Computed values

Within PBEsol ΔSCF on HSE06+D3(BJ) geometries, an O atom (bonded to 1 H at 0.97 Å and 2 Hf at 2.10 to 2.17 Å; bonded to the added H; 1.1 Å into the amorphous HfO2 from the interface) at Cl on S's site with added H (charge +1; spin moment 1 μB; 0.6 Å into the monolayer MoS2 from the interface) in a stack of amorphous HfO2 on monolayer MoS2 (remark: atoms' shifts narrowly missed their lab check; one small model of the interface) is found to have an initial-state O 1s CLS vs. the mean line of the defect-free a-HfO2 interior of 1.01 eV and an O 1s CLS, screening part (ref. mean line inside defect-free a-HfO2) of 0.44 eV.

An O atom (bonded to 1 Si at 1.62 Å and 1 Hf at 1.97 Å with an angle of 132°; 2.4 Å from the defect's centre; 1.5 Å into the amorphous SiO2 from the interface) at interstitial H (charge -1; 2.3 Å into the amorphous SiO2 from the interface) in a stack of a-HfO2/a-SiO2 stack was studied in PBEsol ΔSCF on HSE06 geometries (remark: atoms' shifts narrowly missed their lab check; one small model of the interface; includes this model's interface dipole), where its initial-state O 1s CLS vs. the mean line of the defect-free a-HfO2 interior equals -0.87 eV and its O 1s CLS, screening part (ref. mean line inside defect-free a-HfO2) equals 0.73 eV.

Within r2SCAN ΔSCF on r2SCAN+rVV10 geometries, an O atom (in H2IO3Si; bonded to 2 O) of the adsorbed product of the step O-SiH2I* + O3 → O-SiHI(OOOH)* (earlier: SiH2I2 binds at O-H and loses I as HI) on α-cristobalite SiO2(101) with 4.9 single silanols per nm² (coverage 0.61 per nm²) (remark: not checked against measurements; the product may have lower forms) is found to have an initial-state part of the O 1s shift (relative to O bonded to 2 O in gaseous O3) of -4.15 eV.

A surface O atom (bonded to 4 Mg, and to Mo of the adsorbate; 0.5 Å above the adsorbate-free surface's top heavy atom) beside intact adsorbed MoF6 on bare MgO(100) (coverage 0.71 per nm²) was studied in r2SCAN ΔSCF on r2SCAN+rVV10 geometries (remark: its lab check passed, but had no case like this; a bond of the surface opens), where its initial-state contribution to the O 1s core-level shift relative to the substrate peak equals 2.29 eV.

An O atom (bonded to 2 Si at 1.61 to 1.65 Å with an angle of 153°; 3.5 Å from the defect's centre; 0.4 Å into the amorphous SiO2 from the interface) at a Si dangling bond (backed by three Si) (charge 0; spin moment 1 μB; 0.8 Å into the Si from the interface) in a stack of SiO2/Si(001) was studied in PBEsol ΔSCF on HSE06 geometries (remark: atoms' shifts narrowly missed their lab check; one small model of the interface), where its initial-state O 1s CLS vs. the mean line of the defect-free a-SiO2 interior equals 0.03 eV and its O 1s CLS, screening part (ref. mean line inside defect-free a-SiO2) equals -1.06 eV.

Within r2SCAN ΔSCF, Cl on O's site next to Mg on Zr's site in monoclinic ZrO2 (P21/c) (charge +3, on the O site with 3 Zr at 2.05 to 2.16 Å, atom: O with 1 Cl at 1.65 Å, 1 Mg at 2.18 Å and 2 Zr at 2.28 to 2.72 Å, 1.7 Å from the defect) (remark: such values missed their lab check) is found to have an initial-state O 1s binding-energy shift with respect to the corresponding site in the pristine crystal of 3.31 eV.

An O atom (bonded to 2 Si at 1.62 to 1.64 Å with an angle of 167°; 5.4 Å from the defect's centre; 0.5 Å into the amorphous Si4O5N2 from the interface) at an N vacancy (charge 0; spin moment 1 μB; 1.6 Å into the amorphous Si4O5N2 from the interface) in a stack of Si4O5N2/Si(001) was studied in PBEsol ΔSCF on HSE06 geometries (remark: atoms' shifts narrowly missed their lab check; one small model of the interface; the carrier is trapped on other atoms nearby), where its initial-state O 1s CLS vs. the mean line of the defect-free a-Si4O5N2 interior equals -0.06 eV and its O 1s CLS, screening part (ref. mean line inside defect-free a-Si4O5N2) equals -0.87 eV.

A surface O atom (bonded to H and 2 La, and to Si of the adsorbate; donating an H bond to O; 0.2 Å above the adsorbate-free surface's top heavy atom) beside the adsorbed product of the step O-H* + Si2Cl6 → O-Si(SiCl3)Cl2* + HCl (SiCl3 = trichlorosilyl) on hydroxylated (0001) surface of hexagonal La2O3 with 10.0 OH groups per nm² (surface coverage 0.83 nm⁻²) was studied in r2SCAN ΔSCF on r2SCAN+rVV10 geometries (remark: its lab check passed, but had no case like this; one of several forms of this termination; the surface is metastable, as it has a lower form; the substrate's O line converged slowly; the product may have lower forms), where its initial-state contribution to the O 1s core-level shift relative to the substrate peak equals 2.02 eV.